Relaxed structures from a DFT study of Ru substituting for Ni at the Σ5 (310)[001] symmetric tilt grain boundary in fluorite NiSi2

They can include metastable forms and reference structures, such as a clean host or a free molecule. Learned potentials proposed many of the starting structures, and made any amorphous part.

A periodic cell (Ni55RuSi112), relaxed in r2SCAN with the first 26 atoms held:
168
Lattice="5.3861 8.5162 0 -5.3861 8.5162 0 0 0 24.5604" pbc="T T T"
Ni -2.555 5.174 0.981
Ni 2.831 5.174 0.981
Si -3.897 9 1.099
Si 1.489 9.001 1.099
Si -1.43 9.138 1.162
Si 3.956 9.138 1.162
Ni 0.074 2.162 1.95
Ni 0.074 10.678 1.95
Ni -0.148 6.167 22.592
Ni -0.148 14.683 22.592
Si -3.992 10.443 22.722
Si 1.394 10.443 22.722
Si -1.388 10.543 22.737
Si 3.998 10.544 22.737
Si -1.474 4.523 23.595
Si -1.474 13.039 23.595
Si 1.407 4.787 23.678
Ni -2.56 8.873 23.684
Ni 2.826 8.874 23.684
Si 1.407 13.303 23.678
Ni -4.142 7.049 24.383
Si -1.248 7.027 24.362
Ni 1.244 7.049 24.383
Si 4.138 7.027 24.362
Si 0.133 2.947 24.469
Si 0.133 11.463 24.469
Si -3.952 6.643 2.029
Si 1.442 6.651 2.022
Si -1.299 6.665 2.131
Si 4.098 6.654 2.138
Si -1.29 3.986 2.626
Si 1.473 3.99 2.633
Si -1.288 12.503 2.63
Si 1.472 12.507 2.635
Ni -2.613 8.308 3.016
Ni 2.796 8.306 3.016
Ni 0.091 5.713 3.62
Si -3.972 10.01 3.69
Si -1.245 10.006 3.708
Si 1.423 10.004 3.676
Si 4.15 10.01 3.72
Ni 0.091 14.223 3.654
Ni -2.604 11.71 4.499
Ni 2.778 11.71 4.494
Si -3.977 7.408 4.585
Si -1.242 7.413 4.607
Si 1.422 7.391 4.567
Si 4.155 7.429 4.626
Si -1.266 4.87 5.289
Si 1.442 4.87 5.29
Si -1.264 13.375 5.323
Si 1.442 13.372 5.321
Ni 0.11 0.613 5.438
Ni 0.11 9.099 5.391
Si -1.275 2.306 6.211
Si -3.908 10.819 6.222
Si -1.247 10.803 6.183
Si 1.449 10.805 6.186
Ni -2.615 6.54 6.252
Ni 2.775 6.541 6.255
Ni 0.09 4.029 6.942
Ni 0.091 12.498 6.987
Si -1.231 8.23 7.084
Si 1.418 8.234 7.092
Si -3.94 8.257 7.115
Si 4.127 8.259 7.111
Si -1.259 5.659 7.906
Si 1.425 5.662 7.91
Ni -2.514 9.915 7.902
Ni 2.761 9.922 7.892
Si -1.24 14.177 7.893
Si 1.403 14.184 7.891
Si 1.495 3.156 8.635
Si -1.263 3.161 8.662
Si 1.452 11.65 8.697
Si -1.224 11.65 8.731
Ni 0.062 15.872 8.745
Ni 0.063 7.361 8.765
Ni -2.632 4.826 9.548
Ni 2.824 4.824 9.551
Si -3.902 9.016 9.586
Si 1.427 9.056 9.6
Si -1.278 9.1 9.812
Si 4.041 9.069 9.784
Ru 0.183 2.315 10.326
Si -1.338 6.527 10.439
Si 4.031 6.582 10.431
Ni 0.184 10.843 10.354
Si 1.381 6.441 10.46
Si -3.993 6.499 10.451
Si 1.486 12.525 11.326
Si -1.428 3.774 11.433
Si 1.512 4.033 11.352
Ni -2.728 8.07 11.43
Ni 2.557 8.074 11.412
Si -1.391 12.264 11.401
Si -3.797 10.059 12.043
Ni -1.329 10.024 12.096
Si 1.421 10.041 12.063
Ni 3.852 10.038 12.101
Si -0.107 14.095 12.206
Si -0.109 5.554 12.252
Ni -2.773 11.902 13.332
Ni 2.544 11.923 13.337
Si -3.951 7.927 13.439
Si 1.419 7.904 13.449
Si -1.465 8.039 13.416
Si 3.894 8.059 13.395
Ni -0.068 14.895 14.242
Ni -0.062 6.367 14.275
Si -1.413 10.382 14.336
Si 3.959 10.392 14.312
Si -4.117 10.358 14.387
Si 1.262 10.375 14.413
Si 1.307 4.538 14.942
Si 1.283 13.065 14.947
Si -1.462 4.536 14.951
Si -1.446 13.057 14.952
Ni -2.772 8.731 15.314
Ni 2.597 8.739 15.313
Ni -0.075 2.814 15.94
Si -4.132 7.028 15.999
Si -1.413 7.031 15.994
Si 1.256 7.03 16.021
Si 3.97 7.037 15.97
Ni -0.081 11.328 15.965
Ni -2.775 5.326 16.807
Ni 2.623 5.328 16.805
Si -4.141 9.616 16.902
Si -1.404 9.627 16.879
Si 1.243 9.613 16.918
Si 3.983 9.634 16.864
Si -1.428 3.655 17.606
Si 1.279 3.652 17.606
Si -1.434 12.17 17.617
Si 1.282 12.165 17.617
Ni -0.097 7.911 17.734
Ni -0.097 16.425 17.712
Si -1.455 6.212 18.505
Si 1.28 6.213 18.498
Si -1.448 14.729 18.501
Si 1.274 14.731 18.497
Ni -2.763 10.485 18.552
Ni 2.634 10.484 18.553
Ni -0.078 4.508 19.279
Ni -0.078 13.022 19.284
Si -4.12 8.775 19.387
Si -1.428 8.778 19.404
Si 1.272 8.777 19.396
Si 3.965 8.776 19.396
Si -1.396 2.834 20.2
Si 1.265 2.842 20.197
Ni -2.806 7.092 20.215
Ni 2.587 7.091 20.214
Si -1.399 11.349 20.199
Si 1.269 11.358 20.196
Si -1.444 5.369 20.97
Si 1.252 5.36 20.997
Si -1.443 13.884 20.972
Si 1.251 13.876 20.999
Ni -0.039 1.132 21.055
Ni -0.04 9.651 21.056
Ni -2.773 12.221 21.84
Ni 2.614 12.222 21.84
Si -1.414 7.948 21.88
Si 3.973 7.949 21.881
Si -4.08 7.911 22.088
Si 1.308 7.911 22.086

A slab (Ni55RuSi112), relaxed in r2SCAN with the first 26 atoms held:
168
Lattice="5.3861 8.5162 0 -5.3861 8.5162 0 0 0 37.64" pbc="T T F"
Ni -0.23 6.217 18.13
Ni -0.23 14.733 18.13
Si -4.056 10.479 18.212
Si 1.33 10.479 18.212
Si -1.439 10.577 18.234
Si 3.947 10.577 18.234
Si -1.525 4.531 19.101
Si -1.525 13.046 19.101
Si 1.354 4.805 19.171
Ni -2.628 8.946 19.198
Ni 2.758 8.946 19.198
Si 1.354 13.321 19.171
Ni -4.043 7.02 19.839
Si -1.496 6.996 19.829
Ni 1.343 7.019 19.839
Si 3.89 6.996 19.829
Si 0.082 2.97 19.974
Si 0.082 11.487 19.974
Ni -2.606 5.163 21.07
Ni 2.78 5.162 21.07
Si -3.947 8.991 21.174
Si 1.439 8.991 21.174
Si -1.452 9.127 21.224
Si 3.934 9.127 21.224
Ni 0.034 2.175 22.011
Ni 0.034 10.691 22.011
Si 2.555 4.212 6.508
Si 2.556 12.727 6.507
Si 1.26 2.434 7.277
Si 1.26 10.951 7.277
Si -0.973 3.223 7.651
Si -0.974 11.74 7.651
Si 0.851 4.917 8.06
Si 0.851 13.433 8.06
Ni -0.114 0.998 8.221
Ni -0.114 9.514 8.221
Si -4.032 7.881 8.911
Si -1.597 7.874 8.908
Si 1.354 7.881 8.911
Si 3.789 7.874 8.909
Ni -2.832 12.041 9.004
Ni 2.554 12.041 9.004
Ni -0.074 6.222 9.739
Ni -0.074 14.738 9.739
Si -4.156 10.377 9.834
Si -1.477 10.368 9.805
Si 1.23 10.377 9.834
Si 3.91 10.369 9.805
Si -1.466 4.527 10.548
Si -1.466 13.043 10.549
Si 1.226 4.485 10.595
Si 1.225 13.001 10.595
Ni -2.823 8.771 10.792
Ni 2.564 8.771 10.792
Si -1.448 7.045 11.4
Si 3.938 7.045 11.4
Si -4.187 7.053 11.441
Si 1.2 7.053 11.441
Ni -0.121 2.789 11.505
Ni -0.121 11.305 11.505
Ni -2.819 5.381 12.317
Ni 2.567 5.381 12.317
Si -4.18 9.619 12.386
Si -1.466 9.636 12.374
Si 1.206 9.619 12.387
Si 3.92 9.636 12.375
Si -1.483 3.674 13.129
Si 1.235 3.671 13.15
Si -1.483 12.19 13.129
Si 1.235 12.187 13.149
Ni -0.15 7.906 13.174
Ni -0.15 16.422 13.173
Si -1.508 6.244 14.02
Si 1.222 6.243 14.004
Si 3.878 6.244 14.02
Si 1.222 14.759 14.003
Ni -2.815 10.508 14.057
Ni 2.571 10.508 14.058
Ni -0.132 4.535 14.8
Ni -0.132 13.051 14.8
Si -4.181 8.797 14.866
Si -1.473 8.794 14.881
Si 1.205 8.797 14.866
Si 3.913 8.794 14.881
Si -1.453 2.859 15.702
Si 1.209 2.864 15.707
Ni -2.865 7.133 15.728
Ni 2.521 7.133 15.729
Si -1.454 11.375 15.702
Si 1.209 11.38 15.707
Ni -0.097 1.148 16.545
Si -1.499 5.409 16.482
Si 1.181 5.405 16.519
Ni -0.098 9.664 16.545
Si -1.499 13.925 16.483
Si 1.182 13.922 16.519
Ni -2.83 12.258 17.335
Ni 2.556 12.258 17.336
Si -1.475 7.993 17.391
Si 3.911 7.993 17.392
Si -4.136 7.938 17.601
Si 1.25 7.938 17.601
Si -4.006 6.656 22.083
Si 1.385 6.658 22.083
Si -1.298 6.673 22.176
Si 4.079 6.676 22.179
Si -1.333 3.993 22.711
Si 1.431 3.998 22.709
Si -1.336 12.509 22.709
Si 1.428 12.514 22.712
Ni -2.644 8.307 23.073
Ni 2.74 8.31 23.073
Ni 0.06 5.702 23.706
Si -4.004 10.021 23.745
Si 1.382 10.02 23.747
Ni 0.042 14.219 23.706
Si -1.293 10.024 23.769
Si 4.09 10.025 23.77
Si -4.021 7.401 24.634
Si 1.38 7.403 24.65
Ni -2.65 11.722 24.555
Ni 2.736 11.721 24.556
Si -1.268 7.414 24.661
Si 4.099 7.414 24.676
Ni 0.049 0.623 25.449
Si -1.285 4.85 25.388
Si 1.389 4.853 25.411
Si -1.295 13.372 25.406
Si 1.38 13.364 25.392
Ni 0.058 9.139 25.452
Si -1.322 2.31 26.282
Si 1.403 2.326 26.267
Ni -2.647 6.518 26.268
Ni 2.736 6.515 26.304
Si -1.307 10.845 26.267
Si 1.416 10.828 26.284
Ni 0.046 3.985 27.079
Si 1.41 8.246 27.132
Si 4.07 8.247 27.131
Si -3.939 8.283 27.084
Si -1.349 8.282 27.089
Ni 0.044 12.504 27.079
Ni 2.742 9.923 27.936
Ni -2.642 9.986 27.913
Si -1.292 5.66 27.956
Si 1.384 5.686 28.025
Si -1.292 14.204 28.025
Si 1.385 14.178 27.955
Ni -0.023 7.412 28.643
Ni 0.116 15.933 28.638
Si -1.333 3.139 28.871
Si 1.418 3.171 28.87
Si -1.323 11.689 28.874
Si 1.425 11.653 28.867
Ni -2.648 4.867 29.581
Si 1.38 9.001 29.736
Si 4.1 9.004 29.741
Si -4.009 9.097 29.679
Si -1.283 9.094 29.68
Ru 2.738 4.974 29.83
Ni 0.037 2.211 30.334
Ni 0.059 10.724 30.334
Si -3.968 6.537 30.469
Si -1.325 6.535 30.476
Si 0.989 6.452 30.549
Si -0.897 14.976 30.54
Ni 2.738 7.692 30.951
Ni -2.647 8.19 31.15

A slab (Ni55RuSi112), relaxed in r2SCAN with the first 26 atoms held:
168
Lattice="5.3861 8.5162 0 -5.3861 8.5162 0 0 0 37.64" pbc="T T F"
Ni -0.23 6.217 18.13
Ni -0.23 14.733 18.13
Si -4.056 10.479 18.212
Si 1.33 10.479 18.212
Si -1.439 10.577 18.234
Si 3.947 10.577 18.234
Si -1.525 4.531 19.101
Si -1.525 13.046 19.101
Si 1.354 4.805 19.171
Ni -2.628 8.946 19.198
Ni 2.758 8.946 19.198
Si 1.354 13.321 19.171
Ni -4.043 7.02 19.839
Si -1.496 6.996 19.829
Ni 1.343 7.019 19.839
Si 3.89 6.996 19.829
Si 0.082 2.97 19.974
Si 0.082 11.487 19.974
Ni -2.606 5.163 21.07
Ni 2.78 5.162 21.07
Si -3.947 8.991 21.174
Si 1.439 8.991 21.174
Si -1.452 9.127 21.224
Si 3.934 9.127 21.224
Ni 0.034 2.175 22.011
Ni 0.034 10.691 22.011
Si 2.553 4.214 6.509
Si 2.554 12.726 6.506
Si 1.258 2.434 7.277
Si 1.258 10.95 7.277
Si -0.976 11.739 7.649
Si -0.975 3.224 7.652
Si 0.848 4.917 8.061
Si 0.85 13.431 8.059
Ni -0.116 0.998 8.221
Ni -0.115 9.513 8.221
Si -4.034 7.881 8.91
Si -1.599 7.873 8.908
Si 1.352 7.881 8.912
Si 3.787 7.874 8.908
Ni -2.834 12.041 9.003
Ni 2.552 12.04 9.004
Ni -0.076 6.222 9.739
Ni -0.075 14.738 9.738
Si -4.157 10.377 9.834
Si -1.478 10.368 9.804
Si 1.228 10.376 9.834
Si 3.908 10.368 9.806
Si -1.468 4.527 10.548
Si -1.467 13.043 10.548
Si 1.224 4.485 10.595
Si 1.224 13.001 10.594
Ni -2.824 8.771 10.791
Ni 2.562 8.771 10.792
Si -1.449 7.045 11.4
Si 3.937 7.045 11.4
Si -4.188 7.053 11.441
Si 1.198 7.053 11.441
Ni -0.122 2.789 11.505
Ni -0.123 11.305 11.505
Ni -2.82 5.381 12.316
Ni 2.566 5.381 12.317
Si -4.181 9.619 12.386
Si -1.468 9.635 12.374
Si 1.205 9.619 12.386
Si 3.919 9.636 12.374
Si -1.484 3.674 13.128
Si 1.234 3.671 13.15
Si -1.484 12.19 13.129
Si 1.234 12.187 13.149
Ni -0.152 7.905 13.173
Ni -0.151 16.422 13.173
Si -1.509 6.243 14.02
Si 1.221 6.243 14.004
Si 3.877 6.244 14.02
Si 1.221 14.759 14.003
Ni -2.816 10.508 14.057
Ni 2.57 10.508 14.057
Ni -0.133 4.534 14.8
Ni -0.133 13.051 14.8
Si -4.182 8.797 14.866
Si -1.473 8.794 14.881
Si 1.204 8.797 14.866
Si 3.912 8.794 14.881
Si -1.455 2.859 15.702
Si 1.208 2.864 15.707
Ni -2.866 7.133 15.728
Ni 2.519 7.133 15.728
Si -1.454 11.375 15.702
Si 1.208 11.381 15.707
Ni -0.098 1.148 16.545
Si -1.5 5.408 16.483
Si 1.181 5.405 16.519
Ni -0.098 9.664 16.544
Si -1.5 13.925 16.482
Si 1.181 13.922 16.518
Ni -2.83 12.258 17.336
Ni 2.555 12.258 17.337
Si -1.475 7.993 17.391
Si 3.91 7.993 17.391
Si -4.136 7.938 17.6
Si 1.25 7.939 17.602
Si -3.995 6.66 22.079
Si 1.379 6.652 22.088
Si -1.297 6.667 22.182
Si 4.073 6.679 22.174
Si -1.336 3.993 22.707
Si 1.432 3.997 22.706
Si -1.333 12.509 22.698
Si 1.43 12.514 22.7
Ni -2.631 8.312 23.073
Ni 2.73 8.313 23.074
Ni 0.052 5.697 23.731
Si -3.993 10.029 23.739
Ni 0.051 14.22 23.682
Si -1.281 10.021 23.784
Si 1.371 10.019 23.761
Si 4.083 10.033 23.763
Ni -2.638 11.728 24.547
Ni 2.725 11.729 24.549
Si -4.025 7.411 24.616
Si 1.369 7.412 24.646
Si 4.124 7.425 24.646
Si -1.271 7.425 24.672
Ni 0.057 0.628 25.42
Si -1.299 4.848 25.412
Si 1.396 4.844 25.418
Si -1.28 13.377 25.375
Si 1.376 13.378 25.382
Ni 0.054 9.139 25.501
Si -1.319 2.312 26.27
Si 1.417 2.314 26.27
Ni -2.676 6.543 26.261
Ni 2.769 6.541 26.262
Si -1.316 10.856 26.282
Si 1.412 10.856 26.282
Ni 0.045 3.955 27.075
Si 1.42 8.24 27.149
Si -3.963 8.285 27.093
Si 4.065 8.283 27.093
Ni 0.046 12.539 27.089
Si -1.323 8.244 27.153
Si -1.343 5.719 27.889
Si 1.438 5.719 27.89
Ni -2.635 9.947 27.922
Ni 2.735 9.941 27.918
Si -1.295 14.216 27.991
Si 1.391 14.213 27.988
Ni 0.05 15.956 28.642
Ni 0.047 7.385 28.728
Si -1.32 11.687 28.867
Si 1.42 11.682 28.86
Si -1.413 3.021 29.057
Si 1.513 3.019 29.071
Ru 0.051 4.839 29.584
Ni -2.658 4.906 29.625
Ni 2.754 4.909 29.629
Si -1.275 9.06 29.736
Si 1.374 9.059 29.727
Si -4.09 9.152 29.753
Si 4.195 9.161 29.756
Ni 0.053 10.745 30.323
Si -4.109 6.537 30.477
Si -1.18 15.058 30.471
Si -1.29 6.542 30.665
Si 1.387 6.548 30.664
Ni 2.805 8.147 31.146
Ni -2.707 8.141 31.15

A slab (Ni55RuSi112), relaxed in r2SCAN with the first 26 atoms held:
168
Lattice="5.3861 8.5162 0 -5.3861 8.5162 0 0 0 37.64" pbc="T T F"
Ni -0.23 6.217 18.13
Ni -0.23 14.733 18.13
Si -4.056 10.479 18.212
Si 1.33 10.479 18.212
Si -1.439 10.577 18.234
Si 3.947 10.577 18.234
Si -1.525 4.531 19.101
Si -1.525 13.046 19.101
Si 1.354 4.805 19.171
Ni -2.628 8.946 19.198
Ni 2.758 8.946 19.198
Si 1.354 13.321 19.171
Ni -4.043 7.02 19.839
Si -1.496 6.996 19.829
Ni 1.343 7.019 19.839
Si 3.89 6.996 19.829
Si 0.082 2.97 19.974
Si 0.082 11.487 19.974
Ni -2.606 5.163 21.07
Ni 2.78 5.162 21.07
Si -3.947 8.991 21.174
Si 1.439 8.991 21.174
Si -1.452 9.127 21.224
Si 3.934 9.127 21.224
Ni 0.034 2.175 22.011
Ni 0.034 10.691 22.011
Si 2.531 12.663 6.596
Si 2.533 4.286 6.782
Si -2.829 10.464 7.406
Si 0.666 11.534 7.439
Si -0.904 3.163 7.574
Ru -0.42 9.486 8.044
Ni 0.091 1.107 8.132
Si 0.725 4.843 8.132
Si -0.958 13.262 8.053
Si 1.535 14.039 8.223
Si 3.833 7.965 8.798
Si -4.076 7.907 8.919
Si 1.284 7.925 8.861
Si -1.65 7.726 8.99
Ni 2.548 12.104 9.032
Ni -2.812 12.1 9.123
Si 1.127 10.375 9.667
Si 3.966 10.421 9.714
Ni -0.147 14.729 9.698
Ni -0.071 6.222 9.787
Si -1.516 10.367 9.85
Si -4.142 10.44 9.863
Si -1.467 4.521 10.581
Si 1.195 4.498 10.64
Si -1.431 13.011 10.618
Si 1.217 13.001 10.627
Ni 2.584 8.824 10.688
Ni -2.874 8.711 10.8
Si 1.23 7.098 11.42
Si 3.91 7.083 11.375
Ni -0.133 2.789 11.536
Si -4.243 7.027 11.468
Si -1.448 7.032 11.45
Ni -0.121 11.288 11.511
Ni -2.839 5.381 12.342
Ni 2.579 5.401 12.32
Si -1.474 9.61 12.344
Si 1.232 9.626 12.328
Si 3.899 9.641 12.342
Si -4.203 9.611 12.387
Si -1.499 3.67 13.143
Si 1.242 3.679 13.148
Si -1.48 12.186 13.141
Ni -0.122 7.925 13.172
Si 1.226 12.173 13.159
Ni -0.188 16.42 13.173
Si 3.873 6.242 14.034
Si -1.5 6.252 14.014
Si 1.226 6.252 14.009
Ni -2.811 10.501 14.039
Si 1.205 14.766 14.019
Ni 2.568 10.495 14.056
Ni -0.128 4.541 14.795
Ni -0.137 13.047 14.811
Si -4.191 8.796 14.855
Si -1.461 8.799 14.879
Si 1.207 8.801 14.871
Si 3.902 8.792 14.882
Si -1.45 2.859 15.696
Si 1.211 2.861 15.698
Ni -2.859 7.14 15.723
Ni 2.518 7.131 15.741
Si -1.458 11.367 15.704
Si 1.208 11.374 15.703
Ni -0.096 1.148 16.541
Si -1.5 5.409 16.481
Si 1.181 5.404 16.523
Si -1.503 13.921 16.488
Si 1.184 13.925 16.52
Ni -0.096 9.665 16.553
Ni -2.833 12.253 17.334
Ni 2.558 12.257 17.33
Si -1.476 7.994 17.392
Si 3.912 7.996 17.393
Si -4.135 7.94 17.602
Si 1.248 7.939 17.603
Si -4.003 6.656 22.083
Si 1.383 6.657 22.082
Si -1.303 6.675 22.176
Si 4.083 6.673 22.176
Si -1.336 3.991 22.71
Si 1.429 3.996 22.71
Si -1.336 12.507 22.711
Si 1.429 12.513 22.71
Ni -2.646 8.307 23.073
Ni 2.741 8.306 23.073
Ni 0.049 5.702 23.704
Si -4.004 10.02 23.746
Si 1.383 10.019 23.745
Ni 0.049 14.218 23.704
Si -1.296 10.024 23.768
Si 4.09 10.024 23.768
Si -4.014 7.399 24.64
Si 1.372 7.399 24.64
Ni -2.652 11.719 24.561
Ni 2.734 11.718 24.56
Si -1.28 7.412 24.668
Si 4.107 7.412 24.668
Ni 0.053 0.622 25.442
Si 1.381 4.848 25.397
Si -1.291 4.851 25.392
Ni 0.053 9.137 25.442
Si -1.29 13.367 25.392
Si 1.381 13.364 25.398
Si -1.315 2.312 26.279
Si 1.407 2.313 26.28
Ni -2.651 6.514 26.289
Ni 2.736 6.514 26.289
Si -1.314 10.828 26.28
Si 1.407 10.829 26.279
Ni 0.043 3.987 27.086
Si -3.964 8.263 27.103
Si -1.33 8.263 27.103
Si 1.422 8.263 27.102
Si 4.056 8.263 27.103
Ni 0.043 12.503 27.086
Ni -2.644 9.939 27.924
Ni 2.742 9.939 27.924
Si -1.295 5.667 27.982
Si 1.381 5.667 27.982
Si -1.295 14.183 27.982
Si 1.381 14.183 27.982
Ni 0.043 7.408 28.637
Ni 0.043 15.924 28.637
Si -1.335 3.153 28.884
Si 1.424 3.15 28.877
Si -1.335 11.669 28.884
Si 1.424 11.666 28.878
Ni -2.651 4.888 29.619
Ni 2.735 4.887 29.618
Si -3.998 9.03 29.714
Si -1.297 9.032 29.721
Si 1.388 9.03 29.714
Si 4.089 9.032 29.72
Ni 0.047 2.179 30.315
Ni 0.047 10.695 30.315
Si -1.158 6.485 30.467
Si 1.246 6.483 30.468
Si -1.159 15.001 30.467
Si 1.244 14.999 30.468
Ni -2.65 7.993 31.139
Ni 2.736 7.995 31.139

A slab (Ni55RuSi112), relaxed in r2SCAN with the first 26 atoms held:
168
Lattice="5.3861 8.5162 0 -5.3861 8.5162 0 0 0 37.64" pbc="T T F"
Ni -0.23 6.217 18.13
Ni -0.23 14.733 18.13
Si -4.056 10.479 18.212
Si 1.33 10.479 18.212
Si -1.439 10.577 18.234
Si 3.947 10.577 18.234
Si -1.525 4.531 19.101
Si -1.525 13.046 19.101
Si 1.354 4.805 19.171
Ni -2.628 8.946 19.198
Ni 2.758 8.946 19.198
Si 1.354 13.321 19.171
Ni -4.043 7.02 19.839
Si -1.496 6.996 19.829
Ni 1.343 7.019 19.839
Si 3.89 6.996 19.829
Si 0.082 2.97 19.974
Si 0.082 11.487 19.974
Ni -2.606 5.163 21.07
Ni 2.78 5.162 21.07
Si -3.947 8.991 21.174
Si 1.439 8.991 21.174
Si -1.452 9.127 21.224
Si 3.934 9.127 21.224
Ni 0.034 2.175 22.011
Ni 0.034 10.691 22.011
Si 2.536 4.101 6.546
Si 2.528 12.691 6.722
Ru 2.38 7.903 7.266
Si 2.091 10.321 7.335
Si 0.719 2.945 7.458
Si -0.911 11.726 7.573
Si -0.924 4.628 7.994
Si 1.586 5.722 8.046
Ni -0.083 9.658 8.143
Si 0.762 13.367 8.097
Ni -0.126 0.974 8.221
Si -1.566 7.965 8.829
Si -4.043 7.886 8.857
Si 3.873 7.873 8.964
Ni 2.591 11.959 9.045
Ni -2.853 12.202 8.986
Si 1.119 8.007 9.096
Si 1.214 1.94 9.739
Ni -0.167 6.176 9.676
Si -1.486 10.478 9.73
Si 3.926 10.325 9.837
Ni -0.021 14.753 9.781
Si 1.206 10.407 9.875
Si -1.453 4.456 10.571
Si 1.209 4.521 10.604
Si 1.233 12.979 10.582
Si -1.458 13.069 10.552
Ni -2.805 8.838 10.716
Ni 2.533 8.699 10.822
Si 3.952 7.016 11.429
Si -4.146 7.106 11.437
Si -1.48 7.071 11.37
Ni -0.112 2.782 11.524
Si 1.164 6.995 11.464
Ni -0.137 11.317 11.515
Ni -2.807 5.385 12.294
Ni 2.56 5.369 12.341
Si -4.159 9.625 12.356
Si -1.474 9.644 12.353
Si 1.197 9.63 12.399
Si 3.914 9.627 12.363
Si -1.478 3.679 13.141
Si -1.491 12.184 13.14
Si 1.236 12.203 13.142
Si 1.237 3.659 13.16
Ni -0.168 7.9 13.154
Ni -0.13 16.438 13.174
Si -1.505 6.237 14.013
Si 1.219 6.25 14.02
Si 3.884 6.253 14.016
Si 1.225 14.761 13.993
Ni -2.809 10.493 14.061
Ni 2.573 10.521 14.052
Ni -0.129 4.536 14.809
Ni -0.13 13.058 14.795
Si -4.175 8.798 14.873
Si -1.475 8.786 14.876
Si 1.2 8.799 14.855
Si 3.922 8.805 14.877
Si -1.453 2.859 15.709
Si 1.213 2.86 15.702
Ni -2.863 7.122 15.723
Ni 2.528 7.144 15.726
Si -1.449 11.376 15.699
Si 1.207 11.384 15.704
Ni -0.095 1.151 16.55
Si -1.499 5.404 16.485
Si 1.187 5.411 16.522
Ni -0.096 9.662 16.539
Si -1.498 13.928 16.479
Si 1.181 13.92 16.522
Ni -2.827 12.259 17.331
Ni 2.554 12.255 17.338
Si -1.474 7.993 17.389
Si 3.912 7.996 17.393
Si -4.136 7.937 17.596
Si 1.252 7.94 17.603
Si -4.002 6.66 22.082
Si 1.383 6.658 22.082
Si -1.305 6.677 22.177
Si 4.081 6.676 22.177
Si -1.335 3.989 22.72
Si 1.427 3.998 22.709
Si -1.335 12.508 22.709
Si 1.428 12.509 22.721
Ni -2.646 8.311 23.072
Ni 2.74 8.31 23.071
Ni 0.049 5.705 23.702
Si -4.003 10.026 23.747
Si 1.384 10.024 23.747
Ni 0.05 14.22 23.7
Si -1.297 10.029 23.769
Si 4.088 10.029 23.77
Si -4.015 7.404 24.638
Si 1.371 7.405 24.64
Ni -2.652 11.724 24.561
Ni 2.735 11.713 24.587
Si -1.278 7.418 24.666
Si 4.108 7.417 24.668
Ni 0.054 0.63 25.437
Si -1.292 4.859 25.393
Si 1.378 4.851 25.397
Ni 0.053 9.146 25.437
Si -1.288 13.37 25.391
Si 1.384 13.373 25.397
Si -1.317 2.299 26.308
Si 1.406 2.323 26.284
Ni -2.65 6.531 26.29
Ni 2.736 6.516 26.283
Si -1.313 10.839 26.282
Si 1.408 10.817 26.308
Ni 0.039 3.987 27.081
Si -3.96 8.288 27.101
Si -1.332 8.289 27.102
Si 1.417 8.265 27.101
Si 4.061 8.266 27.102
Ni 0.046 12.505 27.08
Ni -2.643 9.976 27.933
Si -1.298 5.661 27.974
Si 1.376 5.666 27.97
Ni 2.741 9.916 27.966
Si -1.287 14.184 27.972
Si 1.386 14.178 27.972
Ni 0.032 7.394 28.608
Ni 0.057 15.913 28.608
Si -1.335 3.172 28.873
Si 1.422 3.186 28.928
Si -1.33 11.705 28.931
Si 1.424 11.688 28.87
Ni -2.651 4.909 29.63
Ni 2.737 4.973 29.639
Si -3.991 9.018 29.692
Si -1.303 9.018 29.699
Si 1.462 8.914 29.854
Si 4.013 8.917 29.86
Ni -0.004 2.111 30.27
Ni 0.097 10.627 30.27
Si -1.134 6.492 30.448
Si 1.221 15.008 30.449
Si 1.279 6.563 30.461
Si -1.192 15.081 30.459
Ni -2.65 7.967 31.131
